Calculations on the reaction O-H* + HfCp(NMe2)3 → O-Hf(C5H5)(NMe2)2* + HNMe2 (HfCp(NMe2)3 = (cyclopentadienyl)tris(dimethylamido)hafnium) at a full inhibitor layer of 1,2,4-triazole (bound by triazole + OH* → C2H2N3* + H2O; 4.2 per nm²) on amorphous HfO2 with 6.7 OH per nm² (1.19 nm² cell, gas at 10 Pa) with transition-state theory on rev-vdW-DF2//r2SCAN+rVV10 (remark: not checked against measurements; a surface atom is drawn up, over an unknown barrier; from a constrained structure, not a true saddle; one patch of a glass that a learned potential made; with estimated vibrations) yield a log₁₀ of the net reaction rate per surface site (s⁻¹) at 150 °C, side reactions ignored of -26.8, a log₁₀ of the net reaction rate per surface site (s⁻¹) at 250 °C, side reactions ignored of -23.1 and a log₁₀ of the net reaction rate per surface site (s⁻¹) at 350 °C, side reactions ignored of -20.5. With transition-state theory on rev-vdW-DF2//r2SCAN+rVV10, we obtain for the reaction [C4H7O2]* + Ru(tmm)(CO)3 → [C4H7O2]Ru(tmm)(CO)2* + CO (Ru(tmm)(CO)3 = tricarbonyl(trimethylenemethane)ruthenium) at a full inhibitor layer of butanoic acid (bound by nPrCOOH → C4H7O2* + ½ H2; 6.3 per nm²) on bare Ru(0001) (1.57 nm² cell, gas at 10 Pa) (remark: not checked against measurements; from a constrained structure, not a true saddle; the final products' energy is unknown; with estimated vibrations) a log₁₀ of the net reaction rate per surface site (s⁻¹) at 150 °C, side reactions ignored of -66.2, a log₁₀ of the net reaction rate per surface site (s⁻¹) at 250 °C, side reactions ignored of -53.8 and a log₁₀ of the net reaction rate per surface site (s⁻¹) at 350 °C, side reactions ignored of -45.3. With transition-state theory on optB88-vdW//r2SCAN+rVV10, we obtain for the reaction Cu(dmap)2 → Cu(dmap)* + dmap* (Cu(dmap)2 = bis(1-dimethylamino-2-propoxo)copper) on TiN (100), bare (1.78 nm² cell, gas at 10 Pa) (remark: r2SCAN+rVV10 missed its lab check on sticking probabilities; a higher saddle may lie on the way; a lower path may exist; a structure isn't fully relaxed; the adsorbed molecule has a nearly broken bond; the product can fall back, so it assumes a further step that takes 1 s) a log₁₀ of the net reaction rate per surface site (s⁻¹) at 150 °C, side reactions ignored of -2.2, a log₁₀ of the net reaction rate per surface site (s⁻¹) at 250 °C, side reactions ignored of -1.8, a log₁₀ of the net reaction rate per surface site (s⁻¹) at 350 °C, side reactions ignored of -1.4 and a log₁₀ of the net reaction rate per surface site (s⁻¹) at 450 °C, side reactions ignored of -1.2. With transition-state theory on optB88-vdW//r2SCAN+rVV10, we obtain for the reaction Ru(PhEt)(Et-chd) → Ru(PhEt)* + Et-chd* (Ru(PhEt)(Et-chd) = (1-ethyl-1,4-cyclohexadiene)(ethylbenzene)ruthenium) at a full inhibitor layer of acetylacetone (enol) (bound by Hacac → C5H7O2* + ½ H2; 2.7 per nm²) on clean Cu(111) surface (1.48 nm² cell, gas at 10 Pa) (remark: not checked against measurements; a by-product's leaving isn't counted; a spectator ligand has slipped on or left its metal; an unconfirmed saddle; the inhibitors move aside, over an unknown barrier; with estimated vibrations) a log₁₀ of the net reaction rate per surface site (s⁻¹) at 150 °C, side reactions ignored of -18.4, a log₁₀ of the net reaction rate per surface site (s⁻¹) at 250 °C, side reactions ignored of -14.8 and a log₁₀ of the net reaction rate per surface site (s⁻¹) at 350 °C, side reactions ignored of -12.3. With transition-state theory on ωB97M-V//r2SCAN+rVV10, we obtain for the reaction F* + MoOCl4 → MoOFCl4* (bound by one of its O in the place of that F) on amorphous SiO2 with 4.1 F per nm² (1.45 nm² cell, gas at 10 Pa) (remark: r2SCAN+rVV10 missed its lab check on sticking probabilities; one patch of a glass that a learned potential made; the product can fall back, so it assumes a further step that takes 1 s; the slab has a lower form; with estimated vibrations) a log₁₀ of the net reaction rate per surface site (s⁻¹) at 150 °C, side reactions ignored of -20.6, a log₁₀ of the net reaction rate per surface site (s⁻¹) at 250 °C, side reactions ignored of -19.3, a log₁₀ of the net reaction rate per surface site (s⁻¹) at 350 °C, side reactions ignored of -18.5 and a log₁₀ of the net reaction rate per surface site (s⁻¹) at 450 °C, side reactions ignored of -17.8. Calculations on the reaction HfI4 → HfI3* + I* at a full inhibitor layer of butanethiol (bound by BuSH → C4H9S* + ½ H2; 6.1 per nm²) on clean W(110) surface (1.48 nm² cell, gas at 10 Pa) with transition-state theory on r2SCAN+rVV10 (remark: not checked against measurements; from a constrained structure, not a true saddle; the final products' energy is unknown; the inhibitors move aside, over an unknown barrier; with estimated vibrations) yield a log₁₀ of the net reaction rate per surface site (s⁻¹) at 150 °C, side reactions ignored of -45.2, a log₁₀ of the net reaction rate per surface site (s⁻¹) at 250 °C, side reactions ignored of -36.9 and a log₁₀ of the net reaction rate per surface site (s⁻¹) at 350 °C, side reactions ignored of -31.3.